Computed values

At the r2SCAN level, Ba2Au2Zn in Immm shows a density of 8.181 g cm⁻³, an average nearest-neighbor distance of 2.975 Å, a length of lattice vector a of 4.372 Å, a unit-cell edge length b of 7.025 Å, a lattice constant c of 9.700 Å and an average nearest-neighbor distance at the 2-coordinate Au site of 2.691 Å.